MS1 predicts that SnGeSeTe [Pm] has a V/N of 27.7 A^3/atom.
MACE-MPA-0 (machine-learned potential) predicts that TiNi5 intermetallic [Cmmm] (-3% axial strain in the [001] direction) has a ΔE vs. the undeformed cell of 4.572 meV/atom and a σ (uniaxial, tension positive) of -4.219 GPa.
PET-MAD-S 1.6 (machine-learned potential) gives Na4GaCl5 [C2/m] a Debye temperature from elastic constants of 277.7 K.
DFT (PBEsol) gives AuRbSe2O8 [P-1] (remark: doubtful) an effective mass of electrons of 3.24 m_e.
DFT-LDA gives ZrAu2 intermetallic [I4/mmm] an elastic constant C13 of 140.7 GPa, an elastic constant C33 of 318.4 GPa, an elastic constant C44 of 72.27 GPa and a polycrystalline Poisson's ratio ν (Hill average) of 0.402.
MACE-MPA-0 (machine-learned potential) predicts that Hg2CdZn3Se4Te2 [Cm] has a bulk modulus B of 43 GPa.
AM05 gives WTa3 intermetallic [Immm] a density of electronic states g(E) within roughly 0.4 eV on either side of the Fermi level of 1.074 states/eV per atom.
HSE03 predicts that A15 Nb3Pt [Pm-3n] has a computed band gap Eg of 0.00 eV. In experiments on it, the band gap is 0 eV (A15, a metal, no gap).